Computed values

HISS run on an O vacancy with added N near the interface of amorphous SiO2 on amorphous InGaZnO4, 6.4 Å into the amorphous InGaZnO4 from interface 1 (remark: one site in one model; a nearby site is lower; a lower state of another sort isn't counted; a lower structure may be missing; includes a wider rearrangement of the stack; an unsure charge correction; not checked against measurements) finished: energy required to remove the N atom to a free atom, with the Fermi level at the VBM of amorphous InGaZnO4 = 8.90 eV, energy gain on capture of a free N atom (positive if bound), Fermi level at the centre of the a-InGaZnO4 gap = 5.35 eV
r2SCAN+rVV10 run on β-Si3N4(0001) with NH2 and NH coverages of 6.0 and 6.0 nm⁻², etch step (*N)2(*NH)Si(CF3) + HCl(g) → (*N)2(*NH)SiCl + CHF3(g) (HCl replacing CF3), 1.50 nm² supercell finished: ΔE_ZPE, adsorbed reactant to TS = -0.06 eV, zero-point energy correction to the TS energy with respect to the isolated reactants = -0.03 eV, vibrational zero-point correction to ΔE_ads of the unreacted molecule = 0.03 eV, ΔZPE of reaction (isolated reactants to isolated products) = 0.16 eV
B3LYP-D4/C-PCM run on first intermediate in the aqueous cleavage of the Si-N bond of Si(SiH3)(NH2)2-NHSiH3 (a cluster model of silicon-rich nitride) by H3PO4, 3 further explicit waters, etchant at 1 mol/L, associative path; at this point: adduct finished: Si-N bond distance (bond to the leaving group) = 1.724 Å, length of the new Si-O bond = 1.673 Å, angle between the newly formed bond and the leaving-group bond = 122 °
HISS run on an O vacancy in amorphous InGaZnO4 of low density (5.53 g/cm³), mean over samples, Fermi level at the conduction band minimum, against ½O2 (remark: a learned potential made the glass; not checked against measurements) finished: formation energy of the most favorable site in the +2 charge state = 3.35 eV, formation energy of the most favorable site in the 0 charge state = 2.82 eV
r2SCAN ΔSCF on r2SCAN+rVV10 geometries run on clean Mo(110), Al atom (in C4H10Al; bonded to 2 C, and to 4 Mo of the surface) of reacted AlEt3 (split into C4H10Al (on Mo) and C2H5 (on Mo)), surface coverage 0.89 nm⁻² (remark: not checked against measurements; other products may be lower) finished: core-level Al 2p3/2 binding-energy shift (relative to Al bonded to 3 C in gaseous AlEt3, after adding the adsorbate-free surface's work function) = -2.16 eV, initial-state part of the Al 2p3/2 shift (relative to Al bonded to 3 C in gaseous AlEt3, after adding the adsorbate-free surface's work function) = 0.99 eV, final-state (screening) part of the Al 2p3/2 shift (relative to Al bonded to 3 C in gaseous AlEt3, after adding the adsorbate-free surface's work function) = -3.15 eV
optB88-vdW//rev-vdW-DF2 run on self-adsorbed atomic Cu on Cu(111), 0.9 nm² surface supercell (remark: not checked against measurements; lies above a mixture of thinner and denser layers in rev-vdW-DF2) finished: average formation energy per adsorbate with respect to solid Cu, 20.0 adsorbates/nm² = 0.20 eV
HISS run on defect complex of an oxygen vacancy and an added chlorine atom near the a-Al2O3/a-InGaZnO4 heterointerface, 1.2 Å into the a-Al2O3 from interface 1 (remark: one site in one model; shallow levels aren't counted; includes a wider rearrangement of the stack) finished: stable charge state q for any E_F in the a-InGaZnO4 gap = 1 e
rev-vdW-DF2//r2SCAN+rVV10 run on Cu2O(100) slab with 5.6 bridge-bonded OH per nm² (native Cu oxide model), reaction [C6H6N]* + MoCl5 → Cl* + [C6H6N]MoCl4 at a full inhibitor layer of aniline (bound by aniline + OH* → C6H6N* + H2O; 4.2 per nm²), 1.43 nm² surface unit cell (remark: not checked against measurements; a surface atom is drawn up, over an unknown barrier; in the adsorbed product the ligand only bridges to the surface; other bonds change too) finished: reaction energy with the products still adsorbed, referenced to the separated reactants = 0.76 eV
ωB97M-V//ωB97X-D3(BJ) run on dissociative electron attachment to gas-phase CrOF4 yielding CrOF3⁻ + F (remark: not checked against measurements; far from the other functionals) finished: thermochemical threshold at 0 K = -2.71 eV
r2SCAN on r2SCAN+rVV10 geometries run on amorphous HfSiO4, reaction Hf-O + H2 → Hf-H + H-O of one molecule with one Hf-O bond, mean over 3 typical bonds (remark: barely checked against measurements; a learned potential made the glass; probably about 0.2 eV too low, to judge by coupled cluster on molecules; the search is unsure in glasses with a metal; at some sites the attacked bond doesn't fully break) finished: energy of the transition state with respect to the separated reactants (free molecule and glass) = 1.99 eV
r2SCAN ΔSCF on r2SCAN+rVV10 geometries run on clean (110) face of SnO2 in the rutile structure (remark: its lab check passed, but had no case like this) finished: bulk-like O 1s binding energy at about 6 Å depth (vacuum-level reference, calibrated using one measured line) = 536.94 eV
RPBE ΔSCF on r2SCAN+rVV10 geometries run on RuAl(110) (clean surface), O atom (bonded to 2 H, and to Ru of the surface) of intact adsorbed H2O, surface coverage 1.00 nm⁻² (remark: not checked against measurements) finished: shift in O 1s core ionisation energy (binding energy plus adsorbate-free surface work function) relative to oxygen attached to 2 H in H2O gas = -1.86 eV
PBE0-D3(BJ)//ωB97X-D3(BJ) run on dissociation of an isolated MgI2 molecule into MgI and I⁻ upon capture of a free electron (remark: not checked against measurements) finished: thermochemical threshold at 0 K = 0.34 eV
r2SCAN+rVV10 run on La-substituted m-phase ZrO2 (P21/c) with a La cation fraction of 6.25% and a compensating O-vacancy fraction of 1.56%, Zr30La2O63 SQS supercell, one configuration, matched to the polar phase's (111) plane at 0% biaxial strain, own lowest-energy orientation (remark: the monoclinic phase is strongly distorted) finished: mean Born charge of lanthanum = 4.36 e, mean Born charge of zirconium = 5.30 e, mean Born charge of oxygen = -2.66 e
r2SCAN+rVV10 run on one Ga atom on defect-free freestanding single-layer 1H-WS2, where the atom settles on the sheet (remark: the spin state depends on the k-mesh) finished: local magnetic moment on the Ga atom from Hirshfeld partitioning = 0.00 Bohr magnetons, M_tot = 1 Bohr magnetons
a collision-limit estimate on ωB97M-V//PBE0-D3(BJ) run on gas-phase reaction AlCl3(PMe3) → AlCl3 + PMe3 (remark: not checked against measurements) finished: common logarithm of an upper bound on the high-pressure-limit rate constant in s⁻¹ at 200 °C = 1.9, common logarithm of an upper bound on the high-pressure-limit rate constant in s⁻¹ at 300 °C = 4.8, common logarithm of an upper bound on the high-pressure-limit rate constant in s⁻¹ at 400 °C = 6.8
r2SCAN-D4//PBE0-D3(BJ) run on gas-phase reaction Mo(CO)5(PH3) → Mo(CO)5 + PH3 (remark: this method missed its lab check) finished: BDE_298 = 135.6 kJ mol⁻¹
ωB97M-V/SMD//B3LYP-D4 with 12 explicit outer waters run on C3H4O4 (solvent: water), singlet, protonated at carboxyl O ×2; ligand, in any protonation state: malonate finished: mean IAO-derived total charge carried by the outer-shell waters = 0.10 e
transition-state theory on r2SCAN+rVV10 run on densified a-SiO2, one Xe atom, bottleneck of one cell, ring = 9 Si + 9 O, d(bottleneck center–nearest atom) = 1.83 Å in the unperturbed host, guest–host d_min = 2.68 Å for Xe···O (remark: not checked against measurements; the glass is a bond-switching model; uncertain by an order of magnitude or more; a real film may be far more permeable) finished: log10 of that cell's dilute-gas permeability in mol/(m s Pa) at 25 °C = -107.8, log10 of that cell's dilute-gas permeability in mol/(m s Pa) at 200 °C = -73.3, log10 of that cell's dilute-gas permeability in mol/(m s Pa) at 400 °C = -55.8, log10 of that cell's dilute-gas permeability in mol/(m s Pa) at 900 °C = -38.1
transition-state theory on r2SCAN+rVV10 run on OSG network (SiCOH) of composition Si22C22O33H66 with as many CH3 groups as silicon atoms, one Ar atom, one amorphous cell, at the diffusion path's bottleneck, nearest atom 1.66 Å from its center in the gas-free matrix, minimum penetrant–matrix distance Ar–H 2.53 Å (remark: not checked against measurements; the glass is a bond-switching model; the gas only turns or shifts at the saddle; one of the path's saddles is unconfirmed, so the barrier may be too low; uncertain by an order of magnitude or more; a real film may be far more permeable) finished: log10 of that cell's dilute-gas permeability in mol/(m s Pa) at 25 °C = -18.2, log10 of that cell's dilute-gas permeability in mol/(m s Pa) at 200 °C = -16.6, log10 of that cell's dilute-gas permeability in mol/(m s Pa) at 400 °C = -15.7
PBEsol + Kubo-Greenwood run on iridium monosilicide (IrSi) (#62), randomly distributed Si vacancies, Si-site fraction 6%, overall site fraction 3.0/100, no phonons, direction-averaged (remark: not checked against measurements; part may come from the host's own distortion; a cell changed shape, which a film might not allow) finished: residual resistivity ρ_0 = 190 μΩ·cm, residual resistivity per unit defect concentration = 63 μΩ cm per % of sites
DFT-PBEsol run on H-saturated Si0.5Ge0.5(100)-(2×1) with one H per dimerized surface atom, band of the Ge-H stretch of GeH bonded to Ge and two Si (one mode per cell) at the reacting site after the step Si-H* + MoO2Cl2 → Si-MoO2Cl* + HCl, 1.2 nm² supercell (remark: not checked against measurements; one random arrangement of the alloy; the product may have lower forms; rough, from few k-points) finished: infrared intensity per cell, sum of the two in-plane polarizations = 61 km/mol
HSE06 on r2SCAN geometries (VASP) run on SiC (P63mc), Bi on Si's site at the stacking fault (4,1) on (0001), 4H polytype, Zhdanov numbers counted towards the Si face, charge +1, relative to its hexagonal site in the bulk on the polar fault's lower-energy side (remark: not checked against measurements; uncertain by about 0.005 eV from the potential step across the fault) finished: segregation energy in a cubic-stacked layer 0.3 Å from the fault centre towards the cation face = 0.141 eV, site energy at 2.2 Å from the fault center toward the anion face (cubic stacking) = 0.064 eV
r2SCAN+rVV10 run on chlorine-modified Y2O3(111) (bixbyite, bare starting surface, 3.1 substitutions/nm², each replacing one O with 2 Cl), reaction O(surface) + Cl2(g) → 2 Cl(surface) + 1/2 O2(g), surface unit cell of 1.94 nm² (remark: not checked against measurements; a rebuilt layer, which a real surface needn't reach) finished: mean energy change of the reaction on going from zero to this coverage = -2.70 eV
optB88-vdW//rev-vdW-DF2 run on step TiF4* + Al* → TiF3* + AlF* on Al3Ti(110) with Al termination (remark: this method puts whole depositions too far uphill) finished: reaction energy at infinite separation of the adsorbed species = 0.53 eV
DFT (r2SCAN) run on amorphous oxide with a metal composition of In:Ga:Zn = 2:1:1, In atom (bonded to 6 O; 3.96 Å from the defect) at interstitial H (charge -1; as H on metal; nearest metals In at 1.9 Å, In at 2.0 Å, Ga at 3.2 Å, Ga at 3.3 Å and In at 3.3 Å) (remark: not checked against measurements; a learned potential made the glass; usually not the lowest form at this charge; without the cell's charged background, about 0.2 eV higher per unit of positive charge; with the core hole its sign may differ) finished: initial-state indium 1s core-electron binding energy minus its mean value in the film without defects = -0.27 eV, initial-state ΔBE(In 1s) vs. the same atom without the defect = -0.10 eV
rev-vdW-DF2 run on palladium cluster (n = 4) on a bare AlN(10-10) substrate, unreacted on the surface (remark: the same calculation in r2SCAN+rVV10 missed its lab check) finished: energy of the heaped or upright form less the flat-lying form = 0.20 eV
r2SCAN+rVV10 run on porous organosilicate glass (SiCOH) with two methyl groups to three Si (modelled as Si27C18O45H54), reaction Si-CH3 + H2O → Si-OH + CH4 of one molecule with one Si-CH3 bond, at one 1.84 Å bond picked as typical, with the attacked Si bonded to 3 O and 1 C, and the leaving C to 3 H and 1 Si at angles of 111°, 111° and 111° to the bond, at the transition state (remark: the glass is a bond-switching model) finished: attacked-Si Bader charge = 3.20 e, Bader charge on the leaving C atom = -0.67 e, Bader charge q of the O from the incoming molecule = -1.36 e, net Bader charge on the transferring H = 0.47 e
RPBE//rev-vdW-DF2 run on splitting of CH2CCH* into CH2* and CHC* on the NiSi2(111) surface with silicon as the outermost layer finished: activation energy from the adsorbed reactant = 2.15 eV
HSE06 ΔSCF on r2SCAN geometries run on sinoite (disilicon dinitride oxide), missing N atom complexed with an interstitial H atom, charge -2, atom: Si with 1 H at 1.56 Å, 1 O at 1.78 Å, 2 N at 1.93 to 2.01 Å and 2 Si at 2.35 to 2.38 Å, 1.1 Å from the defect (remark: such values missed their lab check; the frozen core may make Si's shifts 10 to 20% too large) finished: Si 2p binding energy shift with respect to the pristine bulk = -3.02 eV
DFT (r2SCAN) run on V_O defect in amorphous In-Ga-Zn oxide, In/Ga/Zn = 2/1/3, number of atoms: 162, sample index: 4, Fermi level: CBM, reference: ½O2 (remark: a learned potential made the glass; not checked against measurements; corrected for the glass's own relaxation) finished: formation energy of the most favorable site in the +2 charge state = 1.38 eV
r2SCAN+rVV10 run on clean W(110), reaction Mo(PhEt)2 → C16H19Mo* + H* (by C-H scission; Mo(PhEt)2 = bis(ethylbenzene)molybdenum) at a full inhibitor layer of (dimethylamino)trimethylsilane (bound by SiMe3(NMe2) → SiC5H14N* + ½ H2; 2.0 per nm²), 1.48 nm² surface unit cell (remark: an unconfirmed saddle; other bonds change too; the inhibitors move aside, over an unknown barrier) finished: reacting C-H distance at the transition state = 1.62 Å, reacting H-W distance at the transition state = 1.84 Å, reacting C-W distance at the transition state = 2.23 Å